DFT results

Mn2FePtNi8 (Cm), -1.6% biaxial strain parallel to (100)
functional: HISS
calculated band gap: 0.00 eV

FrRbK2Cl4 (P2/m)
functional: PBEsol
calculated band gap: 4.65 eV